Rh growth on Rh(111) by thermal ALD with the Rh(cod)(acac)–HI–H2 pulsing sequence, doses: 10 Pa for 2 s then 100 Pa for 10 s then 100 Pa for 10 s, with 5 s purges, acac: acetylacetonate, cod: 1,5-cyclooctadiene by a mean-field microkinetic model on optB88-vdW//rev-vdW-DF2 (worse than guessing on published processes) (remark: this model missed its lab check; the model has no sink for the precursor's carbon, so any that stays limits growth; self-limited growth, with solid C favoured; not yet steady) => net growth per cycle of rhodium at a deposition temperature of 300 °C 0.33 atoms/nm²